Within DFT (r2SCAN), Ag5Zn2Sn (Immm) is found to have a PDOS(E_F) of silver 4d orbitals per eV per atom of Ag of 0.038, a PDOS(E_F) of zinc 3d orbitals per eV per atom of Zn of 0.005, a PDOS(E_F) of tin 5s orbitals per eV per atom of Sn of 0.14 and a PDOS(E_F) of tin 5p orbitals per eV per atom of Sn of 0.46.
BaMg8Zn4 (I4/mmm, no. 139) was studied in DFT (r2SCAN), where its compression modulus equals 44 GPa.
Within r2SCAN+rVV10, KCaSbS4 (P2_1/m, no. 11) is found to have a computed bandgap energy of 2.33 eV.
Mg4Sn5 (I4/mmm, no. 139) was studied in DFT (r2SCAN), where its total DOS at the Fermi energy calculated with SOC equals 0.45 per eV per atom.
C24H16CoN10Se2 (P-1, no. 2) was studied in r2SCAN+rVV10 shifted to the HSE06 gap, where its principal refractive index at 589 nm (29° from b) equals 1.78, its refractive index at 589 nm for light polarized at 36° to a equals 2.00 and its refractive index at 34° from [001] at a wavelength of 589 nm equals 2.13.
Within DFT (r2SCAN), LaY3P4 (Cmmm) is found to have a Fermi-level density of states of 0.064 per eV per atom.
Within r2SCAN+U, V2SiO4 (Fd-3m, no. 227) is found to have a magnetic transition temperature (MFA) of 665 K and a paramagnetic Curie–Weiss temperature of -2050 K.
Within DFT (r2SCAN), Ba2NbVS6 (C2/m, no. 12) is found to have an energy above the hull (EAH) of 34 meV atom⁻¹, a cohesive energy (E_coh) of 4.98 eV/atom and a ρ of 4.39 g/cm3.